First-principles data

We ran DFT (PBEsol) on tetragonal Ag12AlSn3 in P4/mmm (remark: doubtful) and found that its electronic DOS in a window of about ±0.4 eV centered on the Fermi energy is 0.271 states/eV per atom. When W substituting for Al (6-fold site) in delta-Pd2Al3 (sublattice concentration 1/18) is calculated with r2SCAN meta-GGA, the energy of substitution is 4.47 eV.